First-principles data

With PBEsol ΔSCF on r2SCAN+rVV10 geometries, we obtain for a C atom (in a molecule with no bond to the surface; bonded to 2 H and 2 C; one of 2 alike) of intact adsorbed BuNH2 on SiO2 (amorphous, 4.1 surface OH per nm²) (surface coverage 0.69 nm⁻²) (remark: its lab check passed, but had no case like this; one small patch, and a learned potential made the glass; the surface is metastable, as it has a lower form) a C 1s core-electron binding energy (CEBE) from the adsorbate-free substrate's vacuum level on a scale anchored to one measured line of 289.88 eV.